Calculated properties

At the LAK on r²SCAN geometries level, a Zn atom (bonded to 4 O at 1.90 to 2.18 Å) in amorphous In-Zn oxide (In:Zn = 1:3) (defect-free, quenched sample 3) (remark: such values missed their lab check; a learned potential made the glass) shows a ⁶⁷Zn NQCC (C_Q) of 28.6 MHz.